| formula | symmetry | system | method | remark | largest local spin magnetic moment μ$_{spin}$ [Bohr magnetons] |
|---|---|---|---|---|---|
| chromium(III) oxychloride | - | 2D sheet | LAK | - | 2.911 |
| PdFr$_{2}$H$_{6}$ | Fm$\bar{3}$m, No. 225 | neutral hydrogen vacancy (VH), 36-atom cell | MS0 | doubtful: differences from other cells or methods may come from unequal k-meshes, smearings or other settings | 0.346 |
| epsilon-cobalt monosilicide | - | gold at the silicon position (AuSi), 1 in 16 | GGA-PBEsol | - | 0.110 |
| AcCuTeO6 | P312 | - | r²SCAN | - | 1.030 |
| In$_{4}$NiCoSc$_{6}$ | I4/mmm, No. 139 | - | WC | doubtful: a missing or small moment may come from starting with too little spin, or none | 0.000 |
| VTa$_{2}$O$_{6}$ | P4$_{2}$/mnm, No. 136 | - | r2SCAN+D3(BJ) | not the ground state | 2.217 |
| LiCeCu2P2 | - | (11-20) film, about 8 Å thick, with Y for the outermost Ce | HSE06 | - | 0.971 |
| Fr2VBr6 | Fm-3m | - | r²SCAN | - | 1.212 |